DFT results

At the HSE12s level, the (10-10) surface of Ti5V7 (P-3m1) (12.9 Å film) shows a calculated band gap of 0.00 eV. According to hybrid DFT (HSE06), an orthorhombic Zr₃SiO(100) slab (Cmcm) (7.0 Å film) has a calculated band gap of 0.00 eV. According to HISS, a tetragonal Mn₂ZrB₂(100) slab (I4/mmm) (6.7 Å film) has a calculated band gap of 0.00 eV. At the TM level, Rb2LiRhH6 (P-3m1) shows a calculated band gap of 3.22 eV. At the DFT-LDA level, a (0001) film of Ir₂Sc₄Si (about 15 Å thick (on the ordered crystal's own axes), with Hf for the outermost Sc) shows a calculated band gap of 0.00 eV. At the hybrid DFT (HSE06) level, a tetragonal Pd₇Ti(100) slab (I4/mmm) (5.8 Å film) shows a calculated band gap of 0.00 eV. At the DFT (r2SCAN) level, CoNi3Pt4 (P1) shows a calculated band gap of 0.00 eV. According to DFT (r2SCAN), trigonal TiZr₂Se₆ (P-31m) has a calculated band gap of 0.29 eV.